Computed values

Crystal & Symmetry & Functional & Reflectivity R(λ = 589 nm) [%] & Real part of the complex refractive index at 589 nm & Im(ñ) at 589 nm & Real part of the complex refractive index at 193 nm & Im(ñ) at 193 nm \\
\hline
tetragonal W$_{2}$Ru & I4/mmm & AM05 & 56.90 & 2.915 & 3.424 & 1.304 & 3.060 \\
rhombohedral Zr$_{2}$Ta$_{3}$Cr & R$\bar{3}$m & r²SCAN & 58.45 & 3.815 & 3.680 & 1.574 & 2.586 \\